First-principles data

When HfZrNbN3 (space group I4mm) (+2% biaxial strain in the (110) plane) is calculated with LDA, the computed E_g is 0.00 eV.